formula; symmetry; system; theory; result; observed
La2OSe2 (100) surface; Cmc21; 6.2 Å film; DFT (r2SCAN); electron affinity (EA) 2.3 eV; -
zinc-blende GaN; F-43m; Ag substituting for Ga, 1 in 16; r2SCAN+D3(BJ); "calculated largest eigenvalue gap in the neighborhood of the Fermi level 1.308 eV; calculated energy separation between the highest filled and lowest empty states 0.000 eV"; undoped GaN (zincblende, F-43m): band gap = 3.3 eV (0 K)